DFT results

At the HSE level, Lu12Zr10GeSiO42 (space group Cm) shows a calculated band gap of 5.85 eV.

According to r²SCAN, CaLaAgHgO4 (space group P2/m) has a crystal density of 6.25 g/cc, an E_hull (compound itself excluded from the hull) of 18 meV atom⁻¹ and an atomisation energy per atom of 4.73 eV per atom.

At the r²SCAN level, KFe12Ge6 (space group P-62m, no. 189) shows a formation energy per atom of 0.00 eV per atom.

According to GGA-PBEsol, BaTi2O5 (space group C2, no. 5) has a net magnetization of 0.00 Bohr magnetons per atom.

According to r²SCAN, Y2Zr7N10 (space group P-1, no. 2) has a crystal density of 6.40 g/cc, an E_hull (compound itself excluded from the hull) of 38 meV atom⁻¹, an atomisation energy per atom of 6.95 eV per atom and a total density of states (TDOS) at E_F of 0.21 per eV per atom.

According to r2SCAN+U, BiCo3O6 (space group C2/m, no. 12) (spin-paired calculation) has a V/N of 11.3 Å³ per atom.

At the r²SCAN level, ErCu4Ag (space group F-43m, no. 216) shows a crystal density of 10.08 g/cc, an E_hull (compound itself excluded from the hull) of -48 meV atom⁻¹ and a total density of states (TDOS) at E_F of 0.56 per eV per atom.

At the r²SCAN level, a (0 1 1) slab of Yb3LuNiCu3Sn4 (space group Pmc2_1, no. 26) (remark: on the Yb3LuCu2Sn2 side of (011), N next to Lu, H to Cu and Lu) shows a DFT-r2SCAN reaction barrier for NH3 dissociation from the adsorbed molecular precursor of 0.82 eV and a TS energy for NH3 bond scission calculated with the r2SCAN meta-GGA of -0.35 eV.